Ir2Al9 (P21/c), -1.2% uniaxial strain along [001]
functional: r²SCAN+rVV10
density of states within about 0.4 eV of the Fermi energy: 0.202 states/eV per atom

HgSn2ZnSe4 (No. 129)
functional: r2SCAN
remark: doubtful
density of states within about 0.4 eV of the Fermi energy: 0.274 states/eV per atom

CrTiVN3 (No. 156)
functional: PBEsol
remark: doubtful: this method may have relaxed the cell to another structure than the given one
density of states within about 0.4 eV of the Fermi energy: 0.885 states/eV per atom

AlTa5C6 (No. 164)
functional: r2SCAN
density of states within about 0.4 eV of the Fermi energy: 0.262 states/eV per atom

AlB2Sb3 (No. 187)
functional: PBE+D3(BJ)
density of states within about 0.4 eV of the Fermi energy: 0.329 states/eV per atom

MnFe2Ni9 (No. 65), (100) in-plane biaxial strain of +3%
functional: PBEsol
density of states within about 0.4 eV of the Fermi energy: 0.856 states/eV per atom
spin polarisation of the electronic states near the Fermi level: -38.25 %
maximum local spin moment: 3.317 μB
total energy per atom referenced to zero strain: 24.18 meV/atom
avg. in-plane stress (+ = tension): 11.64 GPa

ordered Si3.5Ge0.5C3 (No. 8), under an applied pressure of 8 GPa
functional: PBEsol
density of states within about 0.4 eV of the Fermi energy: 0.161 states/eV per atom

CsFe2SiAs (No. 107), (110)-layered antiferromagnetic order
functional: SCAN
density of states within about 0.4 eV of the Fermi energy: 0.363 states/eV per atom
maximum local spin moment: 2.182 μB

K4P3 (No. 63)
functional: PBE+D3(BJ)
density of states within about 0.4 eV of the Fermi energy: 0.264 states/eV per atom

Al3As2Sb (No. 10)
functional: r²SCAN+D3(BJ)
density of states within about 0.4 eV of the Fermi energy: 0.349 states/eV per atom

α-PdCl2 (Pnnm), on the lattice of CrCl2
functional: optB88-vdW
remark: doubtful
density of states within about 0.4 eV of the Fermi energy: 0.438 states/eV per atom

CuAl2O4 (Fd-3m)
functional: r2SCAN
remark: doubtful
density of states within about 0.4 eV of the Fermi energy: 0.417 states/eV per atom
spin polarisation of the electronic states near the Fermi level: -97.59 %

ordered Sr0.25Ca0.75Si2 (No. 21)
functional: PBE+SOC
remark: doubtful
density of states within about 0.4 eV of the Fermi energy: 0.276 states/eV per atom

Chevrel-phase BaMo6S8, (0001) in-plane biaxial strain of -0.5%
functional: PBEsol
density of states within about 0.4 eV of the Fermi energy: 0.540 states/eV per atom
total energy per atom referenced to zero strain: 0.323 meV/atom
avg. in-plane stress (+ = tension): -0.683 GPa

Zr10AlGaSb6 (P-31m)
functional: r2SCAN
density of states within about 0.4 eV of the Fermi energy: 0.448 states/eV per atom

IrPtNi6Si8 (No. 6), (001) in-plane biaxial strain of +2.4%
functional: LDA
density of states within about 0.4 eV of the Fermi energy: 0.280 states/eV per atom